PtZn (space group Pmmn) / PBEsol / density of states within about 0.4 eV of the Fermi level: 0.361 states/eV per atom / shear modulus (Hill average): 55.80 GPa / Young's modulus (Hill average): 152.6 GPa / Poisson's ratio (Hill average): 0.367 / longitudinal speed of sound in a polycrystal: 4.195 km/s / transverse speed of sound in a polycrystal: 1.922 km/s
ordered Zn₀.₅Hg₀.₅Se₀.₅Te₀.₅ (space group P3m1, #156) / r²SCAN / energy of formation: -0.42 eV per atom
MnAu5 (space group Cmmm) / HSE06 / net moment: 0.79 μB per atom
Mg₂Ho (space group Fd3̄m, #227) / PBEsol+SOC / density of states within about 0.2 eV of the Fermi level: 1.722 states/eV per atom / largest spin moment on one atom: 3.342 μB / largest orbital moment on one atom, in size: 3.865 μB